{"formula": "substitutional N at the Pt site 1.0 Å below the Si-terminated PtSi(011) surface", "case": "lattice constants ordered b < a < c, nitrogen displaced from the site upon relaxation", "xc": "rev-vdW-DF2", "height of N above the clean surface's top atoms [Å]": 0.76, "displacement of N from the lattice site [Å]": 1.90, "distance from N to the nearest Si [Å]": 1.70, "Bader charge of N [e]": -1.92, "largest displacement of a host atom [Å]": 1.01}
{"formula": "breakdown of CHCHC already adsorbed on Al/Sc-terminated Al3Sc(111) into CHC* and CH*", "xc": "RPBE//rev-vdW-DF2", "remark": "the saddle has no imaginary mode on a rigid slab", "activation barrier from the adsorbed reactant [eV]": 1.42}
{"formula": "porous organosilicate glass (SiCOH) with a CH3:Si ratio of 2:3 (Si27C18O45H54 model)", "case": "reaction Si-O + H2 → Si-H + H-O of one molecule with one Si-O bond, attack on Si bonded to 3 O and 1 C, cleaving one typical 1.62 Å bond to O that bridges 2 Si at 139°", "xc": "rev-vdW-DF2 on r2SCAN+rVV10 geometries", "remark": "not checked against measurements; the glass is a bond-switching model", "energy of the molecule beside the bond before it reacts (relative to the free gas and the empty glass) [eV]": -0.10}
{"formula": "Si(100)-(2×1), with one H on each dimer atom", "case": "band of the twist of CH2 bonded to C and Si (mixed with the rock of CH3 bonded to C; the higher in wavenumber of 2 such; one mode per cell) at the reacting site after the step Si-H* + Si(nPr)(OMe)3 → Si-Si(nPr)(OMe)2* + MeOH, 1.2 nm² cell", "xc": "GGA-PBEsol", "remark": "not checked against measurements; the product may have lower forms; rough, from few k-points", "infrared intensity (per cell, summed over both in-plane directions) [km/mol]": 1.7}
{"formula": "clean (-111)-oriented monoclinic ZrO2 surface", "case": "surface Zr atom (bonded to 6 O, and to S of the adsorbate; 1.3 Å below the adsorbate-free surface's top heavy atom) beside reacted H2S (split into SH (on Zr) and H (on O)), adsorbed at an areal density of 0.75/nm²", "xc": "r2SCAN+rVV10", "remark": "other products may be lower", "shortest bond length Zr-O [Å]": 2.07, "longest bond length Zr-O [Å]": 2.28, "bond length Zr-S (to the adsorbate) [Å]": 2.61}
{"formula": "amorphous HfO2 surface with an F coverage of 6.7 nm⁻²", "case": "reaction Hf(C2H5)3* + F* + C2H6(g) → Hf(C2H5)4* + HF(g) at a top Hf atom (originally bonded to 5 F and 1 O), in-plane supercell area: 1.19 nm2", "xc": "r2SCAN+rVV10", "remark": "not checked against measurements; a state may be metastable; one patch of a glass that a learned potential made; the surface is metastable, as it has a lower form", "reaction energy of the ligand's uptake [eV]": 3.44}
{"formula": "SrTiO3 perovskite with 1 Mg on Ti sites and 1 oxygen vacancy per 4 f.u.", "case": "lowest-energy ordering sampled, stress-free Pm structure", "xc": "HSE06 on r2SCAN+rVV10 geometries", "remark": "not checked against measurements", "calculated band gap [eV]": 3.24}
{"formula": "C_Si defect near the polar-face SiO2/4H-SiC interface", "case": "SiO2 on Si-face 4H-SiC(0001), interface 1, 3.2 Å deep in the 4H-SiC, site with 4 C neighbours", "xc": "HISS", "remark": "one site in one model; shallow levels aren't counted", "stable charge across the gap of 4H-SiC [e]": 0.00}
{"formula": "clean W(110) surface", "case": "surface W atom (bonded to 10 W, and to N and C of the adsorbate; 0.1 Å above the adsorbate-free surface's top heavy atom) beside intact adsorbed 1,2,4-triazole, adsorbed at an areal density of 0.88/nm²", "xc": "r2SCAN ΔSCF on r2SCAN+rVV10 geometries", "remark": "its lab check passed, but had no case like this", "core-level W 4f7/2 binding energy (from the Fermi level, calibrated to one measured line) [eV]": 31.47, "core-level W 4f7/2 binding-energy shift (relative to the substrate's own line) [eV]": 0.08, "initial-state part of the W 4f7/2 shift (relative to the substrate's own line) [eV]": 0.20, "final-state (screening) part of the W 4f7/2 shift (relative to the substrate's own line) [eV]": -0.12}
{"formula": "CCHC adsorbed on the Al-terminated Al3Ti(110) surface", "xc": "rev-vdW-DF2", "shortest bond from adsorbate C to surface Al [Å]": 1.93, "shortest bond from adsorbate C to surface Ti [Å]": 2.24, "C-C bond length within the adsorbate [Å]": 1.41, "C-H bond length within the adsorbate [Å]": 1.11}
{"formula": "gas-phase dissociative electron attachment e⁻ + SiF3(dmp) → SiF3 + dmp⁻", "case": "dmp: 3-dimethylaminopropyl", "xc": "PBE0-D3(BJ)//ωB97X-D3(BJ)", "remark": "not checked against measurements", "thermochemical threshold energy at 0 K [eV]": 4.34}
{"formula": "bixbyite In2O3", "sg": "Ia-3", "case": "Co on In's site, in its lowest form at each charge", "xc": "DD-r2SCAN", "remark": "the supercell may bias an open shell's anisotropy; not checked against measurements", "lowest principal value of the elastic dipole (positive if it expands the crystal) (charge -1, Fermi level at the valence band top) [eV]": -4.0, "middle principal value of the elastic dipole (positive if it expands the crystal) (charge -1, Fermi level at the valence band top) [eV]": -3.6, "highest principal value of the elastic dipole (positive if it expands the crystal) (charge -1, Fermi level at the valence band top) [eV]": -3.5}
{"formula": "Si0.5Ge0.5(100)-(2×1):H (one H per dimer atom)", "case": "etch step (*Ge)(*GeH)(*Si)SiH + H(g) → (*Ge)(*GeH)SiH2 + *Si• (H• breaking the Si-Si back bond), at a site with one Si that starts bonded to H at 1.49, Si at 2.36, Ge at 2.40 and Ge at 2.45 Å, whose 2.36 Å bond breaks, 1.22 nm² cell", "xc": "r2SCAN+rVV10", "remark": "one random arrangement of the alloy", "zero-point correction to the reaction energy (from the separated reactants to the product) [eV]": 0.19}
{"formula": "beta-Si3N4", "case": "magnesium-on-silicon substitution (Mg_Si), charge -1, spin 1/2, about Cs symmetry, nucleus: Si with 4 N at 1.64 to 1.77 Å, 3.52 Å from the atom with the most spin, mean of 2 alike", "xc": "DD-PBE0 on HSE06 geometries", "net spin on the atom (in its Voronoi cell) [electrons]": 0.000}
{"formula": "cuprite (Cu2O)", "case": "potassium-on-copper substitution (K_Cu)", "xc": "r²SCAN", "distance from the K atom to its nearest neighbour, O (charge 0) [Å]": 2.40, "displacement of the K atom from the lattice site (charge 0) [Å]": 0.48}
{"formula": "anatase cell of 8 TiO2 units with 1 Be and 2 Sb occupying Ti positions", "case": "minimum-energy configuration among those examined, symmetry P1, at zero applied stress", "xc": "r2SCAN+rVV10", "remark": "not checked against measurements", "mean bond length of Ti [Å]": 1.938, "shortest bond of Ti [Å]": 1.777, "effective coordination number of Ti": 5.6, "largest displacement of Ti from its ideal site [Å]": 0.19, "mean bond length of Sb [Å]": 1.970, "shortest bond of Sb [Å]": 1.912}